DFT results

Formula  Functional  Remark  d(Ir)_min at the bottom of the step [Å]  qB at the foot of the step [e]  Absolute Hirshfeld spin magnetic moment at the base of the step [μ_B]
single Ir adatom at an A-type step on Ir(111) with Mg in every other edge site  r2SCAN+rVV10  the adatom is metastable, as it's lower once it enters or rearranges the surface; the added element's arrangement is assumed  2.50  -0.39  0.19